Calculated properties

- CaSc2GaO (P4/mmm): r²SCAN intensity reflection coefficient at 450 nm 47 %, intensity reflection coefficient at 550 nm 54 %, intensity reflection coefficient at 633 nm 55 %, intensity reflection coefficient at 650 nm 55 %
- Ca(SH)2 (P-3m1): r2SCAN+rVV10 H quadrupolar coupling magnitude 0.152 MHz, highest NQR transition frequency for H 0.114 MHz, S-site Vzz 16.3 ×10²¹ V/m², EFG asymmetry parameter η at the S site 0.00, S quadrupolar coupling magnitude 27.3 MHz, highest NQR transition frequency for S 13.7 MHz